First-principles data

According to LDA, the (100) facet of tetragonal lithium manganese arsenide (LiMnAs) (#129) (7.6 Å thin film) (remark: not the ground state) has a density of states within about 0.2 eV of the Fermi energy of 0.617 states/eV per atom, a spin polarization near EF of -37.95 % and a maximum site-projected spin moment of 2.843 Bohr magnetons. At the GGA-PBEsol level, monoclinic Ni-Au compound Ni₂Au (#12) shows a density of states within about 0.2 eV of the Fermi energy of 1.556 states/eV per atom, a spin polarization near EF of -74.43 % and a maximum site-projected spin moment of 0.663 Bohr magnetons. According to GGA-PBEsol, the (111) surface of Pt3Hg (Pm-3m) (6.9 Å film) has a density of states within about 0.2 eV of the Fermi energy of 1.078 states/eV per atom. At the GGA-PBE level, tetragonal lithium beryllium lead germanide (LiBe₂PbGe) (#129) (remark: doubtful) shows a density of states within about 0.2 eV of the Fermi energy of 0.185 states/eV per atom. According to GGA-PBE, the (100) facet of tetragonal tin silicide (SnSi₂) (#139) (5.0 Å thin film) (remark: doubtful) has a density of states within about 0.2 eV of the Fermi energy of 0.341 states/eV per atom. According to PBE+D3(BJ), a 2D form of rhombohedral tantalum sulfide (TaS₂) (#166) (2-layer-thick film) has a density of states within about 0.2 eV of the Fermi energy of 0.481 states/eV per atom. At the GGA-PBE level, the (100) facet of monoclinic ruthenium nickel silicide (RuNi₇Si₄) (#12) (5.1 Å thin film) shows a density of states within about 0.2 eV of the Fermi energy of 0.951 states/eV per atom. At the LDA level, the (001) facet of NaCl-type CdSe (11.5 Å thin film) (remark: doubtful) shows a density of states within about 0.2 eV of the Fermi energy of 0.225 states/eV per atom. According to GGA-PBEsol, the (0001) facet of hexagonal ordered Hf₀.₂₅Zr₀.₇₅ (#194) (10.2 Å thin film) has a density of states within about 0.2 eV of the Fermi energy of 1.453 states/eV per atom. At the r²SCAN level, the (010) surface of CuAl3 (C2/m) (5.6 Å film) (remark: doubtful) shows a density of states within about 0.2 eV of the Fermi energy of 0.374 states/eV per atom. At the PBEsol+D3 level, the (111) surface of L12 AuCu3 (Pm-3m) (12.9 Å film) shows a density of states within about 0.2 eV of the Fermi energy of 0.271 states/eV per atom. At the GGA-PBE level, rhombohedral GaBSb₂ (#160) shows a density of states within about 0.2 eV of the Fermi energy of 0.059 states/eV per atom. At the GGA-PBE level, the (100) facet of tetragonal MoGeSi (#107) (4.9 Å thin film) shows a density of states within about 0.2 eV of the Fermi energy of 0.559 states/eV per atom. According to GGA-PBE, the (100) surface of PtPdSi2 (Pmn21) (7.1 Å film) has a density of states within about 0.2 eV of the Fermi energy of 0.381 states/eV per atom. At the r²SCAN level, the (11-20) facet of omega-Ti (11.4 Å thin film) shows a density of states within about 0.2 eV of the Fermi energy of 1.349 states/eV per atom. At the LDA level, tetragonal copper tin oxide (CuSnO₂) (#99) shows a density of states within about 0.2 eV of the Fermi energy of 0.479 states/eV per atom and a mean carrier speed at the Fermi energy of 3.091 10⁵ m/s. At the GGA-PBEsol level, tetragonal Ta-W-Mo compound TaW₂Mo₂ (#139) shows a density of states within about 0.2 eV of the Fermi energy of 0.374 states/eV per atom. According to GGA-PBE, the (100) facet of orthorhombic ordered Hf₀.₅Ti₀.₅Si (#31) (7.4 Å thin film) has a density of states within about 0.2 eV of the Fermi energy of 0.609 states/eV per atom. At the rev-vdW-DF2 level, a sheet of PtTe (R-3m) (1 layer) shows a density of states within about 0.2 eV of the Fermi energy of 0.602 states/eV per atom. At the r²SCAN level, the (10-10) facet of hexagonal tantalum niobium nitride (Ta₂NbN₃) (#190) (4.5 Å thin film) shows a density of states within about 0.2 eV of the Fermi energy of 0.708 states/eV per atom. According to BLYP, the (100) facet of TiSi2-type TiGe₂ (5.0 Å thin film) has a density of states within about 0.2 eV of the Fermi energy of 0.764 states/eV per atom. At the r²SCAN level, the (010) facet of orthorhombic manganese cobalt phosphide (MnCoP) (#62) (6.8 Å thin film) shows a density of states within about 0.2 eV of the Fermi energy of 0.640 states/eV per atom, a spin polarization near EF of -5.06 % and a maximum site-projected spin moment of 3.577 Bohr magnetons. At the LDA level, a thin (100)-oriented layer of NbWGe₂Si₂ (approximately 12 Å thick, indexed in the ordered unit cell, with V on the outermost Ge sites) shows a density of states within about 0.2 eV of the Fermi energy of 0.681 states/eV per atom. According to GGA-PBE, the (111) facet of cubic Co (#225) (8.1 Å thin film) has a density of states within about 0.2 eV of the Fermi energy of 0.804 states/eV per atom, a spin polarization near EF of -63.69 % and a maximum site-projected spin moment of 1.714 Bohr magnetons. According to LDA, the (11-20) surface of HfGa (P-6m2) (10.9 Å film) has a density of states within about 0.2 eV of the Fermi energy of 0.836 states/eV per atom. According to r²SCAN, the (001) facet of rocksalt ZrN (#225) (6.8 Å thin film) has a density of states within about 0.2 eV of the Fermi energy of 0.317 states/eV per atom. At the GGA-PBEsol level, a (001) film of TiC (about 13 Å thick, with Nb for the outermost Ti) shows a density of states within about 0.2 eV of the Fermi energy of 0.235 states/eV per atom. According to GGA-PBEsol, AgIn (C2/m) has a density of states within about 0.2 eV of the Fermi energy of 0.334 states/eV per atom and a mean carrier speed at the Fermi energy of 11.84 10⁵ m/s. According to GGA-PBEsol, the (010) facet of orthorhombic Ta₃CN₂ (#40) (4.5 Å thin film) has a density of states within about 0.2 eV of the Fermi energy of 0.828 states/eV per atom. At the GGA-PBE level, rhombohedral hafnium zirconium nitride (Hf₂Zr₂N₃) (#160) shows a density of states within about 0.2 eV of the Fermi energy of 0.645 states/eV per atom. At the GGA-PBE level, trigonal titanium tantalum aluminum carbide (TiTaAlC) (#164) shows a density of states within about 0.2 eV of the Fermi energy of 0.282 states/eV per atom. At the GGA-PBEsol level, the (111) surface of NiSi2 (Fm-3m) (12.4 Å film) shows a density of states within about 0.2 eV of the Fermi energy of 0.306 states/eV per atom.